Simulation summary

| Compound | Space group | Case | Method | Remark | Result | experiment |
|---|---|---|---|---|---|---|
| Rh14Cu6Sn9 | C2/m | (001) surface | DFT (r2SCAN) | on (001), nearest to Rh | final-state energy for CH₄ dissociation onto adjacent sites (r2SCAN) 0.29 eV | - |
| HfN–HfO₂–SiO₂ heterostructure with 2.4 nm of HfO₂, 0.5 nm of SiO₂ and an oxygen plane hosting 3 C | - | - | PBEsol rigid separation | - | work of separation W_sep 9.15 J m-2 | - |
| MgZrTeO6 | P321 | neutral O vacancy, O-rich | DFT (r2SCAN) | - | defect formation energy 3.40 eV | - |
| Hf4Ge5Te3 | C2/m | (001) surface | DFT (r2SCAN) | on (001), nearest to Ge | dissociative adsorption barrier of gas-phase H₂ (r2SCAN) 1.06 eV; TS energy for H₂ bond scission calculated with the r2SCAN meta-GGA 1.06 eV; final-state energy for H₂ dissociation onto adjacent sites (r2SCAN) 0.34 eV | - |
| zinc-doped GaP with a dopant concentration of 10^16.8 cm⁻³, grown at 620 °C and anion share 0.8 | - | - | Our DFT code (r2SCAN) | - | common logarithm of the number of holes per cubic centimeter 16.78; decimal logarithm of the solubility in atoms per cubic centimetre 19.11; μ − μ_sat -0.820 eV | - |
| SiO2: α-quartz with 2 F and 2 H added, and 1 O removed, in charge state +2, structure a57345 | - | - | Our DFT code (PBEsol) | - | energy referenced to the starting point -1.12 eV | - |
| perovskite calcium hafnate | - | - | r2SCAN+rVV10 | - | V/N 12.6 Å^3/atom | - |
| Nb2Sn5 | P4/mbm | - | r2SCAN+rVV10 | - | net magnetization 0.00 μ_B/atom | - |
| trisodium phosphate (Na₃PO₄) | R3c | - | DFT (r2SCAN) | - | enthalpy of formation -2.34 eV/atom | Na3PO4 (P-421c): formation enthalpy = -1917.4 kJ/mol, or -2.4841 eV/atom (298 K) |
| CaNiBi | P63/mmc | - | r2SCAN+rVV10 | - | maximum local moment m_max 0.37 μ_B; μ_0M 0.08 T; abs((N_↑ − N_↓)/(N_↑ + N_↓)) at E_F 44 %; E(lowest non-FM order) − E(FM) 11.1 meV per magnetic atom | - |
| LaPd₃Se₄ (lanthanum palladium selenide) | Pm-3n | - | r2SCAN+rVV10 | - | enthalpy of formation -0.99 eV/atom | - |
| H in the Ir matrix with 50 ppm Ti solute at −1.5 GPa and a temperature of 600 °C | - | - | VASP (PBEsol) | positive pressure is hydrostatic tension | diffusion barrier 0.524 eV; E_b of the trap 0.124 eV; base-10 logarithm of the apparent diffusion coefficient D_app in m² s⁻¹ -9.583; log₁₀ of the apparent Sieverts' constant K_S in mol/(m³·√Pa) -5.07 | - |